Computed values

amorphous In-Zn oxide (In:Zn = 1:1), O atom (bonded to 4 Zn at 1.94 to 1.97 Å), defect-free, quenched sample 1
functional: r2SCAN with semicore states
remark: such values missed their lab check; a learned potential made the glass
C_Q (e²qQ/h) of ¹⁷O: 1.96 MHz

AlN [P63mc], ordered alloy with Zn on 1 of 8 Al sites, wurtzite structure, neutral Al7ZnN8 cell of symmetry P3m1, in tension along [0001], other stresses relaxed
functional: r2SCAN meta-GGA
relative change in volume ΔV/V0 under 15% tensile strain: 11.5 %
relative change in volume ΔV/V0 under 15.6% tensile strain: 12.1 %
relative change in volume ΔV/V0 under 15.9% tensile strain: 12.5 %

reaction Mo(C6H6)2* + O* → Mo(C6H6)* + cyclo[CH(O)CHCHCHCHCH]* on Mo(110)
functional: rev-vdW-DF2
remark: this method missed its lab check; the path may rise further; only an estimate, as no saddle converged
Ea relative to separately adsorbed reactants: 1.24 eV

sphalerite-type ZnO with Na and Al occupying 16.7% and 16.7% of the cation sublattice, respectively, σ = 0, single SQS configuration, Zn32Na8Al8O48
functional: r2SCAN+rVV10
average volume per cation: 23.68 Å3

gaseous ZnMe(OiPr), name: isopropoxo(methyl)zinc
functional: r2SCAN-D4//ωB97X-D3(BJ)
remark: not checked against measurements
vertical IP: 8.97 eV
adiabatic ionization energy (AIE): 8.61 eV

Si substituting for Sc at the Σ11 (113)[1-10] symmetric tilt grain boundary in L12 Al3Sc, number of solute atoms per unit GB area = 0.9 nm⁻²
functional: PBEsol + Landauer transport
remark: the same calculation in r2SCAN missed its lab check on pure metals' clean boundaries; may not be converged
impurity-induced excess boundary resistance (resistance × area): -0.29 fΩ m²
Sharvin-corrected specific resistance: 1.43 fΩ m²
average reflection probability R: 45.0 %
G/A (Landauer): 0.3158 ×10¹⁵ S/m²

dissociative electron ionisation of isolated Hf(NH2) (products: Hf⁺, NH2, 2 e⁻)
functional: ωB97M-V//ωB97X-D3(BJ)
remark: not checked against measurements; spin-contaminated; an atom's spin-orbit lowering may be too small
minimum energy thermochemically required for the reaction at 0 K: 10.86 eV

OH-terminated amorphous HfO2 (6.7 OH nm⁻²), reaction O-H* + HfCp(NMe2)3 → O-Hf(C5H5)(NMe2)2* + HNMe2 (HfCp(NMe2)3 = (cyclopentadienyl)tris(dimethylamido)hafnium) at a full inhibitor layer of butanoic acid (bound by nPrCOOH + OH* → C4H7O2* + H2O; 5.0 per nm²), less one molecule per cell,, 1.19 nm² supercell
functional: optB88-vdW//r2SCAN+rVV10
remark: not checked against measurements; a surface atom is drawn up, over an unknown barrier; an unconfirmed saddle; one patch of a glass that a learned potential made
transition-state energy relative to the separated reactants: 0.61 eV
activation barrier relative to the adsorbed state: 1.87 eV
change in transition-state energy on inhibition, inhibited minus uninhibited, most favourable site on each surface: 2.35 eV

alpha-quartz silica, P_Si–O_i, lowest-energy configuration for each charge state
functional: HSE06 hybrid DFT
remark: not checked against measurements
lowest diagonal component of the elastic dipole tensor in its principal axes, for charge state +1 and a Fermi level at the valence band edge (positive if it swells the crystal): -3.8 eV
P2 (principal elastic dipole components ordered P1 ≤ P2 ≤ P3, positive = expansive), q = +1, EF = E_VBM: -2.5 eV
elastic dipole tensor, max. principal value (q = +1, EF at VBM, > 0 for expansion): 9.5 eV

Ru2Al3 [I4/mmm], Mg_Al center, Al 4e site
functional: r2SCAN + defect scattering theory
remark: not checked against measurements
direction-averaged residual resistivity per atomic percent in the dilute limit: 4.27 μΩ cm per at.%
specific residual resistivity along the a axis (dilute limit): 2.07 μΩ cm per at.%
c-axis residual resistivity per atomic percent in the dilute limit: 8.68 μΩ cm per at.%

Y11Ni4In9 [Cmmm], r2SCAN cell and atomic positions, with b > a > c
functional: LAK + Boltzmann transport with a constant mean free path
remark: not checked against measurements
orbital magnetoresistance with the field perpendicular to the current (three-axis average, field × mean free path = 100 T nm): 4.7 %
orbital magnetoresistance with the field perpendicular to the current (three-axis average, field × mean free path = 1000 T nm): 100 %
orbital Δρ/ρ (B ∥ I, three-axis average, Bℓ = 100 T nm): 2.1 %
orbital Δρ/ρ (B ∥ I, three-axis average, Bℓ = 1000 T nm): 23 %

gas-phase dissociative ionization e⁻ + In(allyl)Me → InMe + allyl⁺ + 2 e⁻
functional: ωB97M-V//ωB97X-D3(BJ)
remark: not checked against measurements
minimum energy thermochemically required for the reaction at 0 K: 8.53 eV

glassy Si2N2O, reaction Si-O + HBr → Si-Br + H-O of one molecule with one Si-O bond, a single typical 1.63 Å bond between the attacked Si (bound to 2 O, 2 N) and the leaving O (bound to 2 Si, bond angle 135°)
functional: PBE0-D3(BJ) on r2SCAN+rVV10 geometries
remark: barely checked against measurements; a learned potential made the glass; probably about 0.2 eV too low, to judge by coupled cluster on molecules; the highest of 2 saddles
E(TS) − E(free molecule) − E(empty glass): 3.31 eV
ΔE‡ relative to the molecule's lowest minimum beside the bond: 0.34 eV

bare Ru(0001), reaction HfCp(NMe2)3 → C11H22HfN3* + H* (by C-H scission; HfCp(NMe2)3 = (cyclopentadienyl)tris(dimethylamido)hafnium) at a full inhibitor layer of diethyl sulfide (bound by Et2S → C2H5S* + C2H5*; 2.5 per nm²), 1.57 nm² cell
functional: optB88-vdW//r2SCAN+rVV10
remark: not checked against measurements; an unconfirmed saddle; the inhibitors move aside, over an unknown barrier
transition-state energy relative to the separated reactants: 0.16 eV
activation barrier relative to the adsorbed state: 1.26 eV
change in transition-state energy on inhibition, inhibited minus uninhibited, most favourable site on each surface: 2.33 eV

wurtzite Al0.67Sc0.33N alloyed with Zn and Ti at 8.33% and 8.33% of the cation sites, respectively, cell and ions relaxed to zero stress, one Al24Sc16Ti4Zn4N48 SQS cell, single ferroelectric domain
functional: HSE06 hybrid DFT
remark: the same calculation in r2SCAN+rVV10 missed its lab check; functionals disagree widely
effective d33,f of a film clamped by its substrate, along c: 17.74 pm/V

Cu [Fm-3m], free-standing 1.07 nm thick (100) film, 6 atomic layers, with 7.8 F atoms/nm² adsorbed in an ordered layer on the top face
functional: PBEsol on rescaled r2SCAN geometries
remark: this method missed its lab check on elements' work functions
work function Φ averaged over both faces: 5.59 eV